According to HISS, a Ge vacancy near the interface of SiO2 on Si0.75Ge0.25(001) strained to Si (4.7 Å into the Si0.75Ge0.25 from interface 2, at a site bonded to 1 Ge + 3 Si) (remark: one site in one model; one charge is only metastable; the same calculation in HSE06 missed its lab check) has an E<sub>t</sub> − E<sub>v</sub> (+2/+1), Si<sub>0.75</sub>Ge<sub>0.25</sub> of -0.32 eV. At the r²SCAN level, B on Si's site with added H near the interface of pseudomorphic Si0.75Ge0.25 on Si(001) (0.7 Å on the silicon side of interface no. 1) (remark: one site in one model; one charge is only metastable; the passivant doesn't stay bonded at the defect; the same calculation in HSE06 missed its lab check) shows an E<sub>t</sub> − E<sub>v</sub> (0/-1), Si<sub>0.75</sub>Ge<sub>0.25</sub> of 1.40 eV and an E<sub>t</sub> − E<sub>v</sub> (0/-2), Si<sub>0.75</sub>Ge<sub>0.25</sub> of 0.83 eV. According to HISS, a Si vacancy near the interface in a HfO<sub>2</sub>/SiO<sub>2</sub>/Si<sub>0.75</sub>Ge<sub>0.25</sub>(001) stack, Si<sub>0.75</sub>Ge<sub>0.25</sub> strained to Si (distance 1.6 Å into Si<sub>0.75</sub>Ge<sub>0.25</sub> from interface 4, (001) lower face of Si<sub>0.75</sub>Ge<sub>0.25</sub> meeting SiO<sub>2</sub>, site coordinated by 4 Si) (remark: one site in one model; one charge is only metastable; includes a wider rearrangement of the stack; the same calculation in HSE06 missed its lab check) has an E<sub>t</sub> − E<sub>v</sub> (-1/-2), Si<sub>0.75</sub>Ge<sub>0.25</sub> of 1.26 eV.